DFT results

Within DFT (r2SCAN), Ir1 O6 Y1 Zr1 (space group Pca2₁) is found to have a mass density of 7.21 g cm⁻³ and a cohesion energy of 6.39 eV per atom. O10 Y6 (space group C2/m) was studied in DFT (r2SCAN), where its mass density equals 5.33 g cm⁻³, its decomposition energy ΔE_d (compound minus competing phases) equals 64 meV atom⁻¹ and its cohesion energy equals 6.89 eV per atom. Within r2SCAN+U+rVV10, Al1 Bi1 Ni2 O6 (space group Pca2₁) is found to have an average volume per atom of 10 Å3/atom. C3 Co2 Ge1 Ti3 (space group P4/mmm) was studied in DFT (r2SCAN), where its max. atomic moment equals 0.93 Bohr magnetons, its spontaneous magnetization equals 0.00 T, its magnitude of the spin polarization at the Fermi level equals 0.00 % and its ferromagnetic stabilization energy relative to the lowest competing magnetic order equals -20.4 meV per magnetic atom. Within r2SCAN+rVV10, Hf2 O3 Se1 (space group R-3m) is found to have a formation energy from the elements of -3.0 eV per atom. Nb8 Si1 (space group Cmcm) was studied in DFT (r2SCAN), where its formation energy from the elements equals -0.2 eV per atom. Ca2 La2 N6 Ni1 Ti2 (space group I4/mmm) was studied in DFT (r2SCAN), where its net magnetization equals 0.0 μB/atom. Within DFT (r2SCAN), ZrNbO4 (space group I41md) is found to have a decomposition energy ΔE_d (compound minus competing phases) of 95 meV atom⁻¹ and a density of states at the Fermi energy of 0.35 per eV per atom. Within DFT (r2SCAN), Co1 Ga2 La5 (space group Pbam) is found to have a mass density of 6.40 g cm⁻³, a decomposition energy ΔE_d (compound minus competing phases) of 25 meV atom⁻¹, a cohesion energy of 4.13 eV per atom and a density of states at the Fermi energy of 0.81 per eV per atom. Within DFT (r2SCAN), ScIn5Al6O18 (space group Pmc21) is found to have a mass density of 6.10 g cm⁻³, a decomposition energy ΔE_d (compound minus competing phases) of 41 meV atom⁻¹ and a cohesion energy of 5.66 eV per atom. Within DFT (r2SCAN), Cu2 Mo1 O5 (space group I4₁/a) is found to have a formation energy from the elements of -1.4 eV per atom. Within DFT (r2SCAN), the B3 Co1 Nb2 W1(112) surface (space group Cmcm) is found to have an E_surf of 3.5 J/m^2. Within the learned potential PET-MAD, at its own relaxed structure and not DFT's, Bi1 O5 Si1 Ti1 (space group Pna2₁) is found to have an equilibrium volume predicted by a machine-learned interatomic potential of 14.70 Å3/atom, a MLIP formation energy (MLIP-relaxed structures) of -2.555 eV per atom and a formation energy with respect to competing phases, with relaxations and energies from the same ML interatomic potential of 126 meV atom⁻¹. Bi2 Mn2 Pd1 (space group Cm) was studied in r2SCAN+rVV10, where its max. atomic moment equals 4.27 Bohr magnetons, its spontaneous magnetization equals 0.39 T, its magnitude of the spin polarization at the Fermi level equals 9 % and its ferromagnetic stabilization energy relative to the lowest competing magnetic order equals -12 meV per magnetic atom. Be3 Se4 Zn1 (space group P-43m) was studied in hybrid DFT (HSE06), where its computed energy band gap equals 3.6 eV. F1 Fe3 Ni1 O5 (space group C2) was studied in r2SCAN+U, where its average volume per atom equals 10 Å3/atom.